Calculations on an O atom (neighbours Zn at 1.83 Å (which has 3 O), Ga at 1.88 Å (4 O), In at 2.08 Å (4 O); 3.21 Å from the defect) at an O vacancy (charge +2; the missing O was bonded to 2 In and 1 Zn; nearest metals Zn at 2.4 Å, Zn at 2.8 Å, In at 2.9 Å, Ga at 3.9 Å and Zn at 4.0 Å) in amorphous InGaZnO4 of low density (4.75 g/cm³) with LAK with a full core hole on r2SCAN geometries (remark: such values missed their lab check; a learned potential made the glass; includes a lasting rearrangement of the glass) yield a ΔE_onset (O K-edge XAS, relative to the same atom without the defect) of -0.13 eV and an O K-edge NEXAFS centroid shift referenced to the same atom without the defect of 0.08 eV. With r2SCAN with half a core hole, we obtain for an O atom (neighbours In at 2.13 Å (which has 5 O), In at 2.16 Å (5 O), Ga at 2.20 Å (5 O), In at 2.33 Å (5 O); 2.44 Å from the defect) at an O vacancy (charge +2; the missing O was bonded to 4 In; nearest metals In at 2.1 Å, In at 2.5 Å, In at 2.6 Å, In at 2.7 Å and Zn at 3.6 Å) in amorphous oxide with a metal composition of In:Ga:Zn = 2:1:1 (remark: such values missed their lab check; a learned potential made the glass) a ΔE_onset (O K-edge XAS, relative to the same atom without the defect) of -0.38 eV and an O K-edge NEXAFS centroid shift referenced to the same atom without the defect of -0.40 eV. With LAK with a full core hole on r2SCAN geometries, we obtain for an O atom (neighbours Zn at 1.96 Å (which has 4 O), Zn at 1.99 Å (4 O), In at 2.05 Å (5 O); 3.53 Å from the defect) at an O vacancy (charge 0; the missing O was bonded to 2 In and 1 Ga; nearest metals Ga at 1.5 Å, In at 1.8 Å, Zn at 3.2 Å, In at 3.3 Å and Zn at 3.4 Å) in amorphous oxide with a metal composition of In:Ga:Zn = 5:1:6 (remark: such values missed their lab check; a learned potential made the glass; includes a lasting rearrangement of the glass) a ΔE_onset (O K-edge XAS, relative to the same atom without the defect) of 0.59 eV and an O K-edge NEXAFS centroid shift referenced to the same atom without the defect of 0.03 eV. With r2SCAN with half a core hole, we obtain for an O atom (neighbours Ga at 1.85 Å (which has 4 O), Ga at 1.88 Å (3 O), Zn at 2.01 Å (5 O); 2.78 Å from the defect) at an O vacancy (charge 0; the missing O was bonded to 1 In, 1 Ga and 1 Zn; nearest metals Ga at 1.4 Å, In at 1.8 Å, Zn at 2.5 Å, In at 3.5 Å and In at 3.5 Å) in amorphous oxide with a metal composition of In:Ga:Zn = 1:1:4 (remark: such values missed their lab check; a learned potential made the glass) a ΔE_onset (O K-edge XAS, relative to the same atom without the defect) of -0.59 eV and an O K-edge NEXAFS centroid shift referenced to the same atom without the defect of -0.22 eV. Calculations on a hydroxyl's O at interstitial H (charge +1) in In-Ga-O in the amorphous phase (In:Ga at. ratio 3:1) with LAK with a full core hole on r2SCAN geometries (remark: such values missed their lab check; a learned potential made the glass; some sites aren't minima in HSE06; some sites include a lasting rearrangement of the glass) yield a mean change in the oxygen K-edge X-ray absorption onset energy of the same atom on introducing the defect (16 sites) of 2.08 eV, a shift in the O K-edge onset energy relative to the same atom in the defect-free structure, lowest value among 16 sites of 1.33 eV, an O K-edge XANES onset shift vs. the same atom without the defect (max of 16 sites) of 2.52 eV, a site-to-site variation in the shift of the oxygen K-edge onset (1σ, 16 sites) of 0.27 eV, an O K-edge onset shift relative to the same atom without the defect, averaged over the 4 sites bonded to 2 In and 1 Ga of 2.07 eV and a shift of the onset of the O K-edge absorption (relative to the same atom without the defect, mean over the 9 sites where it's bonded to 3 In) of 2.08 eV. Calculations on an O atom (of a hydroxyl; neighbours In at 2.15 Å (which has 6 O), In at 2.18 Å (6 O), In at 2.54 Å (6 O); H at 0.993 Å; 0.99 Å from the defect) at interstitial H (charge +1; as a hydroxyl; nearest metals In at 2.6 Å, Zn at 2.6 Å, In at 2.7 Å, In at 2.9 Å and In at 3.0 Å) in In-Zn-O in the amorphous phase (In:Zn at. ratio 1:1) with LAK with a full core hole on r2SCAN geometries (remark: such values missed their lab check; a learned potential made the glass; includes a lasting rearrangement of the glass) yield a ΔE_onset (O K-edge XAS, relative to the same atom without the defect) of 2.03 eV and an O K-edge NEXAFS centroid shift referenced to the same atom without the defect of 1.67 eV. Calculations on an O atom (neighbours Ga at 1.84 Å (which has 4 O), Ga at 2.01 Å (5 O), In at 2.08 Å (6 O); 2.77 Å from the defect) at an O vacancy (charge +2; the missing O was bonded to 2 In and 1 Ga; nearest metals In at 2.1 Å, In at 2.4 Å, Ga at 2.6 Å, Ga at 3.6 Å and In at 3.7 Å) in In-Ga-O in the amorphous phase (In:Ga at. ratio 1:1) with LAK with a full core hole on r2SCAN geometries (remark: such values missed their lab check; a learned potential made the glass; includes a lasting rearrangement of the glass) yield a ΔE_onset (O K-edge XAS, relative to the same atom without the defect) of -0.56 eV and an O K-edge NEXAFS centroid shift referenced to the same atom without the defect of -0.06 eV.